According to DFT (PBEsol), KTlCu2Br3Cl (space group P1) has a hole effective mass mh* harmonically averaged over directions of 2.012 mₑ, a GH of 4.30 GPa, a Young's modulus E in the Hill approximation of 11.48 GPa, an ω_max(Γ) of the simulation cell of 363.1 cm-1, an E_mix (ref. KTlCu2Cl4 and KTlCu2Br4, both I222) of 1.436 meV/atom and a Poisson's ratio (Hill) of 0.335.
According to r2SCAN meta-GGA, CsRbK2I4 (space group P2/m) has a hole effective mass mh* harmonically averaged over directions of 1.210 mₑ.
At the r2SCAN meta-GGA level, LiInO2 (space group P3m1) (remark: doubtful) shows a hole effective mass mh* harmonically averaged over directions of 1.265 mₑ.
At the AK13 level, BeZnSi2Sb4 (space group I-4) shows a hole effective mass mh* harmonically averaged over directions of 0.179 mₑ.